Simulation summary

Compound; Symmetry; Case; Method; Remark; top zone-centre optical mode [cm-1]
Fe2BaC2; No. 139; (001) in-plane biaxial strain of +1.5%; PBEsol; without LO-TO splitting; 610